Within DFT-r2SCAN, Sn₂Ru₂Lu₃Dy₅ [No. 216] is found to have a ΔEf of -0.51 eV per atom.
Heusler GaVFe₂ was studied in DFT-r2SCAN, where its ΔEf equals -0.16 eV per atom.
In₇AgBa₂ [No. 115] was studied in r2SCAN+rVV10, where its ΔEf equals -0.48 eV per atom.
Sn2RuTe2 [P21] was studied in r2SCAN+rVV10, where its ΔEf equals -0.21 eV per atom.
Within DFT-r2SCAN, Tc₃PaB₂ [No. 191] is found to have a ΔEf of -0.37 eV per atom.
PbW₁₁V [No. 139] was studied in DFT-r2SCAN, where its ΔEf equals 0.07 eV per atom.
W₄RuMg₃O₁₆ [No. 2] was studied in r2SCAN+U, where its ΔEf equals -2.36 eV per atom.
Within DFT-r2SCAN, Ca3O(CO4) [Cmcm] is found to have a ΔEf of -2.65 eV per atom.
Within r2SCAN+U, Ga3CrO6 [P21/m] is found to have a ΔEf of -2.23 eV per atom.
Within DFT-r2SCAN, Ti₁₀Ge₅N₁₈ [No. 8] is found to have a ΔEf of -1.19 eV per atom.
Mo8N5 [P-4m2] was studied in DFT-r2SCAN, where its ΔEf equals -0.31 eV per atom.
Within DFT-r2SCAN, Be₃₁CrC₁₆ [No. 217] is found to have a ΔEf of -0.19 eV per atom.
Within DFT-r2SCAN, MoIrO₆ [No. 14] is found to have a ΔEf of -1.27 eV per atom.
Within DFT-r2SCAN, Al₇Pd₁₆Ti₃Zr₃ [No. 123] is found to have a ΔEf of -0.80 eV per atom.
Within DFT-r2SCAN, IrSnZr₂Te₂ [No. 115] is found to have a ΔEf of -0.75 eV per atom.
Au₂Pt₆PdNb₃ [No. 8] was studied in DFT-r2SCAN, where its ΔEf equals -0.57 eV per atom.
TcCuAsO₇ [No. 2] was studied in r2SCAN+U+rVV10, where its ΔEf equals -1.32 eV per atom.
Within r2SCAN+U, WVO₅ [No. 2] is found to have a ΔEf of -2.30 eV per atom.
Within r2SCAN+rVV10, HfRaN₂ [No. 64] is found to have a ΔEf of -1.40 eV per atom.
V₆CN [No. 5] was studied in DFT-r2SCAN, where its ΔEf equals -0.58 eV per atom.
ordered Cu₂Se₀.₃₇₅S₀.₆₂₅ [No. 1] was studied in DFT-r2SCAN, where its ΔEf equals -0.16 eV per atom.
SnAuAgSrS₄ [No. 82] was studied in r2SCAN+rVV10, where its ΔEf equals -0.78 eV per atom.
RbScTe2 [P-3m1] was studied in r2SCAN+rVV10, where its ΔEf equals -1.46 eV per atom.
Within DFT-r2SCAN, Hf2Te [C2/m] (no spin) is found to have a ΔEf of -0.57 eV per atom.